Q: What does DFT-r2SCAN give for CsAuSe2 (P4/mbm)?
A: The E_form is -0.73 eV/atom.

Task: estimate the r2SCAN+rVV10 result for Tl3In5Se8 (P422, no. 89).
Answer: density ρ 6.81 g/cm3, formation energy with respect to competing phases 25 meV per atom and cohesive energy of the solid 3.26 eV/atom

Task: estimate the DFT-r2SCAN result for BiCdO2Cl (P21/m).
Answer: calculated Eg 3.45 eV

Task: estimate the DFT-r2SCAN result for RbReO3 (Pm-3m, no. 221).
Answer: 300 K resistivity of 8-nm-wide square nanowires calculated with the r²SCAN functional 14.4 μΩ-cm

Task: estimate the PBEsol, Reuss's bound at 300 K result for Hf6Zr2N (P-3m1, no. 164).
Answer: Reuss-averaged bulk modulus at 300 K (PBEsol) 120 GPa

Task: estimate the DD-r2SCANH with spin-orbit coupling result for Na2HgI4 (I-42m).
Answer: DD-r2SCANH minimum direct gap minus fundamental gap 0.01 eV

Q: What does DFT-HSE06 give for TlGeI2Cl (Cm)?
A: The calculated Eg is 1.04 eV.

Task: estimate the r2SCAN+rVV10 result for NdLuO2Br2 (P4mm, no. 99).
Answer: E_form -3.17 eV/atom

Q: What does a learned potential, harmonic, on a structure that the potential relaxed and DFT didn't give for NaMgBO3 (P213) (element: Na)?
A: The lowest Γ-point optical phonon frequency from a machine-learned potential (negative if imaginary) is 144 cm⁻¹, the highest zone-centre mode wavenumber from an ML force field neglecting LO/TO splitting is 1341 cm⁻¹, the lowest cell-doubling zone-boundary phonon frequency (MLIP, imaginary modes shown as negative) is 89 cm⁻¹, the wavenumber of the largest imaginary mode from a machine-learned force field (written as negative, 0 if absent) is 0 cm⁻¹, the maximum phonon frequency (machine-learning potential) is 1421 cm⁻¹ and the average vibrational frequency calculated with a machine-learned force field is 489 cm⁻¹.

Q: What does DFT-PBEsol give for PtBe2 (I4/mmm)?
A: The density ρ is 11.46 g/cm3 and the density of states at the Fermi level is 0.44 per eV per atom.

Q: What does r2SCAN+rVV10 give for Ge2S3 (C2/c, no. 15)?
A: The atomic volume is 21.9 Å^3/atom.

Q: What does BEEF-vdW give for KAuTe (Pmma, no. 51)?
A: The magnetic moment per atom is 0.00 μB per atom.